zinc-blende indium monoarsenide by hybrid DFT (HSE06) => arsenic–indium distance for the 4 closest indium neighbors 2.65 Å, harmonic arsenic–indium stretch constant for the 4 closest indium atoms 5.3 eV/Å²